First-principles data

monoclinic V3Al2GaO12 in C2, monoclinic by a learned potential, quasi-harmonic to first order, on a structure that the potential relaxed and DFT didn't => mean linear thermal expansion at 300 K by a learned potential 12.8 10⁻⁶/K, mean linear thermal expansion from 300 to 1000 K by a learned potential 14.8 10⁻⁶/K, mean Grüneisen parameter at 300 K by a learned potential 0.33, thermal pressure coefficient at 300 K by a learned potential 0.62 MPa/K
orthorhombic SnAgTe2 in Pmmn, orthorhombic by r2SCAN+rVV10 => net magnetic moment 0.00 μB per atom
hexagonal NbGaO2 in P-6m2, hexagonal by PET-MAD, harmonic, on a structure that the potential relaxed and DFT didn't => lowest optical phonon at Γ (negative if imaginary) by a learned potential 87 cm⁻¹, highest phonon at Γ without the LO shift by a learned potential 611 cm⁻¹, lowest phonon among the waves that double the cell (negative if imaginary) by a learned potential 57 cm⁻¹, most imaginary phonon (negative, or 0 if there is none) by a learned potential 0 cm⁻¹, top of the phonon spectrum by a learned potential 649 cm⁻¹, mean phonon frequency by a learned potential 337 cm⁻¹
monoclinic Al2Co5Te3 in P2_1/m, monoclinic by r2SCAN+rVV10 (remark: the magnetic order is undecided) => largest atomic moment 1.64 μB, magnetisation 0.34 T, size of the spin polarisation at Fermi level 9 %, lead of parallel spins over the best other order 3 meV per magnetic atom